Calculated properties

1. LaCoZnGa2 (space group P4/mmm): r2SCAN atomic volume 19.2 Å3/atom